First-principles data

ZnInGa3 (I4mm) | anisotropic Eliashberg theory in r2SCAN | r2SCAN superconducting critical temperature from the anisotropic Eliashberg equations 4.4 K
DyIr3B2 (P6/mmm, no. 191) | anisotropic Eliashberg theory in r2SCAN | r2SCAN superconducting critical temperature from the anisotropic Eliashberg equations 7.3 K
Tc2BeSi2 (I4/mmm, no. 139) | anisotropic Eliashberg theory in r2SCAN | r2SCAN superconducting critical temperature from the anisotropic Eliashberg equations 20.8 K
TiAl3-type TaGa3 | anisotropic Eliashberg theory in r2SCAN | r2SCAN superconducting critical temperature from the anisotropic Eliashberg equations 0.0 K